DFT results

At the r²SCAN level, Ta₂NbPd₈ (C2/m) shows a mean interband ε2 from 800 to 2500 nm of 39.
At the r²SCAN level, CaGa2 (P63/mmc) shows a mean interband ε2 from 800 to 2500 nm of 11.
At the r²SCAN level, Hf₃Ru₃GeSi₂ (P-62m) shows a mean interband ε2 from 800 to 2500 nm of 23.
According to r²SCAN, ScNiRhPt (Pmmm) has a mean interband ε2 from 800 to 2500 nm of 33.
At the r²SCAN+rVV10 level, RuIrTe6 (P-1) shows a mean interband ε2 from 800 to 2500 nm of 23.
At the r²SCAN level, NiAuZn (Cm) shows a mean interband ε2 from 800 to 2500 nm of 32.
At the r²SCAN level, Y6PtAs2Se3 (C2/m) shows a mean interband ε2 from 800 to 2500 nm of 18.
At the r²SCAN level, SrCoAl₆ (P4/mmm) shows a mean interband ε2 from 800 to 2500 nm of 32.